Computed values

interstitial H near the interface in model 2 of a-SiO2 on a-InGaZnO4, distance to interface 2 = 5.1 Å, in a-InGaZnO4, CN(O) = 1 at q = +1, CN(Ga) = 1 at q = -1; hybrid DFT (HSE06) (remark: one site in one model; shallow levels aren't counted); charge state stable throughout the band gap of amorphous InGaZnO4: 1 e